First-principles data

compound, symmetry, functional, volume [Å³/atom]
In2GaP2Sb, Imm2, SCAN, 26